* C₅H₅N₃S in P1̄: r2SCAN+D3(BJ) formation energy -0.03 eV/atom
* Ag₃CoTi₄ in P4/mmm: DFT (PBEsol) (remark: doubtful: it relaxed to a cell whose proportions differ from the given one's by over 8%) formation energy -0.06 eV/atom
* PtZrSe₂Te₂ in P3̄m1: r2SCAN meta-GGA (remark: doubtful: it includes the strain energy of another functional's geometry) formation energy -0.73 eV/atom
* HfSe₂I₂ in P1̄: r2SCAN+D3(BJ) formation energy -1.12 eV/atom